Br-precovered (8.8 atoms/nm²), Si-terminated C54-TiSi₂(111) with adsorbed SiH₃SiHSiH₃, surface cell area 1.36 nm² | rev-vdW-DF2 (remark: the surface itself rearranges; the layer rearranges into a higher form than its reference, and a lower one may exist; the layer has a lower arrangement that the search missed; the search may have missed a lower arrangement of the layer; may include a further rebuilding of the surface; the layer is metastable) | minimum Si-Si bond length between adsorbate and surface 2.40 Å | longest intra-adsorbate Si-H bond length 1.50 Å | silicon–silicon bond length in the adsorbate 2.36 Å
SiH2F adsorbed on Si-terminated tetragonal MoSi2(112) | rev-vdW-DF2 | minimum Si-Si bond length between adsorbate and surface 2.34 Å | internal F-Si bond length of the adsorbate 1.62 Å | internal Si-H bond length of the adsorbate 1.50 Å